Computed values

Compound & Symmetry & Theory & B$_0$ [GPa] \\
\hline
ordered Mg$_{0.5}$Zn$_{0.5}$Se & R-3m & SG4 & 75 \\